compound, system, method, remark, result
GaN, "Co interstitial, charge +1, spin 1, about C3v symmetry, nucleus: Co with 6 N at 2.13 to 2.41 Å and 6 Ga at 2.26 to 2.56 Å, part of the defect and with the most spin", r²SCAN on HSE06 geometries, -, spin density integrated over the atom's Voronoi cell 1.772 electrons
"model SiOCH: methylated a-SiO2, 2.8 Si-CH3 nm⁻², 1.4 OH nm⁻²", "reaction O-[C4H12NSi]* + Ru(EtCp)(NC4H4) → O-Ru(NC4H4)* + [C4H12NSi]EtCp (Ru(EtCp)(NC4H4) = (ethylcyclopentadienyl)(pyrrolyl)ruthenium) at a full inhibitor layer of bis(dimethylamino)dimethylsilane (bound by SiMe2(NMe2)2 + H* → SiC4H12N* + C2H7N; 0.7 per nm²), 1.45 nm² cell", ωB97M-V//r²SCAN+rVV10, not checked against measurements; one patch of a glass that a learned potential made; the slab may have a lower form, ΔE_rxn (separated reactants → adsorbed products) 3.12 eV; ΔE_rxn (separated reactants → separated products) 3.94 eV
β-Ga2O3, "Ga vacancy defect paired with a substitutional F impurity at the O site, charge +1, spin 3/2, on the Ga site with 4 O at a mean 1.84 Å and the O site with 3 Ga at a mean 1.91 Å, about Cs symmetry, nucleus: Ga with 6 O at 1.91 to 2.12 Å, 4.51 Å from the atom with the most spin", DD-PBE0 on HSE06 geometries, the ground state is unsure, CQ(⁶⁹Ga) 12.5 MHz; spin density integrated over the atom's Voronoi cell -0.006 electrons
clean Si0.25Ge0.75(001)-2×1, "reaction SiH4(g) → SiH3* + H* (dissociative adsorption) at the two atoms of one dimer (bare Si and bare Si), 2.51 nm² cell", transition-state theory on r²SCAN+rVV10, this method missed its lab check on barriers; one random arrangement of the alloy, log10 of the reaction rate per free site in s⁻¹ from the gas at 1 Torr and 300 °C 3.3; log10 of the reaction rate per free site in s⁻¹ from the gas at 1 Torr and 400 °C 3.2; log10 of the reaction rate per free site in s⁻¹ from the gas at 1 Torr and 500 °C 3.2; log10(k/s⁻¹) from the adsorbed state at 300 °C 10.1; log10(k/s⁻¹) from the adsorbed state at 400 °C 10.3; log10(k/s⁻¹) from the adsorbed state at 500 °C 10.5
"Bi-substituted Si3Ge (P-4m2, 2.08% of Si atoms replaced, dopant density 7.5×10²⁰ cm⁻³)", "ordered alloy, periodic array of neutral dopants, site beside 2 Si and 2 Ge, at the undoped r2SCAN lattice, site symmetry mm2, no spin-orbit coupling", HSE06 on r²SCAN geometries, "not checked against measurements; another form is close in energy, and other methods may prefer it", "zone-folding-corrected Fermi velocity ratio vF(doped)/vF(undoped band) 1; spectral weight of the unfolded band at the Fermi surface 88 %; projection of the band onto Bi atoms at the Fermi surface 7.0 %; site-projected band weight at the Fermi surface (replaced atom, before doping) 1.5 %"
"Hf0.5Zr0.5O2 (polar orthorhombic, Pca2_1) with Ca on 3.12% of cation sites and O-site vacancies of which 1.56% of O sites are compensating and 3.12% uncompensated", "stress-free, one quasi-random Zr16Hf15CaO61 cell, single domain, axis 1 the long one and 3 along the polarization as counted from fluorite", LDA, not checked against measurements, stiffness coefficient C44 82 GPa; stiffness coefficient C55 85 GPa; stiffness coefficient C66 118 GPa
two-atom system of uncharged S and Fe in free space, "lowest electronic state found, spin-unrestricted", scalar-relativistic LDA, unlike r2SCAN's, Nα − Nβ at R = 1.1 Å 2; Nα − Nβ at R = 1.2 Å 0.00; Nα − Nβ at R = 1.3 Å 0.00; Nα − Nβ at R = 1.4 Å 2
amorphous InGaZnO4 with a low mass density of 5.24 g cm⁻³, "O atom (neighbours Ga at 1.78 Å (which has 4 O), Ga at 1.88 Å (5 O), Zn at 2.01 Å (4 O); 2.55 Å from the defect) at an O vacancy holding one H (charge -1; as H on metal; the missing O was bonded to 1 Ga and 2 Zn; nearest metals Zn at 1.6 Å, Ga at 1.7 Å, Zn at 2.1 Å, Zn at 2.8 Å and Zn at 3.7 Å)", LAK ΔSCF on r²SCAN geometries, "not checked against measurements; a learned potential made the glass; it may ionize in a larger cell; metals trap two of the electrons, and in HSE06 such forms are almost never as stable as charge +1; without the cell's charged background, about 0.2 eV higher per unit of positive charge", ΔBE(O 1s) relative to the O mean in the defect-free film -0.92 eV
AlN, "N vacancy defect paired with a substitutional Si impurity at the Al site, in its lowest form at each charge", HSE, not checked against measurements, "relaxation volume of the defect with charge +1, electron chemical potential at the VBM -2.5 Å3; V_rel (q = +1, EF = CBM) 4.5 Å3; formation energy shift per percent of tensile biaxial (001) strain, q = +1, at EF = EV 124 meV/%; strain derivative of the defect formation energy for uniaxial stress along [100] (tensile strain positive), charge state +1, EF at the VBM, minimum over defect orientations 16 meV/%; strain coefficient of the formation energy (tension positive) for uniaxial loading along [100] with free lateral relaxation, most positive over orientations, charge +1, Fermi level at EV 101 meV/%"
the reactant complex of the gas-phase reaction Ru(EtCp)(dmpd) + C6H5OH → Ru(OC6H5)(dmpd) + EtCpH, "singlet; second reactant: a molecular model of a phenolic hydroxyl; surface modeled: an oxidised carbon mask, or a resist; EtCpH: 1-ethylcyclopentadiene, dmpd: 2,4-dimethylpentadienyl", ωB97X-D3(BJ), -, hydrogen–carbon distance for the bond that the reaction forms 2.69 Å; H–C Mayer BO (bond made in the reaction) 0.02
solid Zn4(C4H10NO)3(OMe)(Me)4 (C4H10NO has SMILES CCN([O-])CC), "molecular crystal, space group R3, 1 formula unit per primitive cell", rev-vdW-DF2, -, average Zn-O bond distance 2.083 Å; average Zn-C bond distance 1.968 Å; average Zn-N bond distance 2.117 Å; closest intermolecular C···H contact 2.82 Å; smallest intermolecular H–H separation 2.39 Å; smallest intermolecular C–C separation 3.59 Å
amorphous MoO3 with 4.1 OH per nm² (a model of molybdenum's native oxide), "reaction [C6H6N]* + Hf(NMe2)4 → NMe2* + [C6H6N]Hf(NMe2)3 (Hf(NMe2)4 = tetrakis(dimethylamido)hafnium) at a full inhibitor layer of aniline (bound by aniline + OH* → C6H6N* + H2O; 2.7 per nm²), 1.46 nm² cell", HSE06-D3(BJ)//r²SCAN+rVV10, not checked against measurements; one patch of a glass that a learned potential made, ΔE_rxn (separated reactants → separated products) 0.51 eV
"fluorinated m-ZrO2(-111), F areal density 18.0 × 10¹⁴ cm⁻²", "top Zr atom (originally bonded to already come out onto the surface, 6.4 Å from its site, and has 6 F) carrying 4 Cl (the surface has 4 F fewer), in a rebuilt form of the surface, 1.33 nm² cell", r²SCAN+rVV10, "a state may be metastable; the surface has many rebuilt forms, and lower ones may exist; the surface is metastable, as it has a lower form", Bader net atomic charge (NAC) of Zr 2.50 e; Σq_Bader over the ligands -2.39 e; outward atomic displacement of Zr 0.15 Å; minimum Zr-surface bond length 2.20 Å; number of bonds still linking the Zr atom to the surface 2
breakdown of Al(CH3)3Cl already adsorbed on molybdenum (111) into Al(CH3)2Cl* and CH3*, -, r²SCAN+rVV10//rev-vdW-DF2, this method puts whole depositions too far uphill, "reaction energy E_rxn, non-interacting separate adsorbates -1.73 eV"
"freestanding HfO2 membrane with (001) faces and 8 cation layers, derived from the polar oIII polymorph (Pca2_1)", "polar axis c, 1×2 cell, with 1 × (O²⁻ added on the positive face and O²⁻ taken off on the negative face) per 52 Å² cell", r²SCAN+rVV10, not checked against measurements, "layer-resolved ECoN, cation layer 7 from the positive (P+) polar surface 6.7; layer-resolved ECoN, cation layer 8 from the positive (P+) polar surface 5.2"
(10-10)-plane 180° domain wall of wz-Al0.796Sc0.204N, "the zigzag inversion boundary IDB*, one random arrangement of 216 sites", LDA on r²SCAN+rVV10 geometries, not checked against measurements, σDW 190 mJ/m²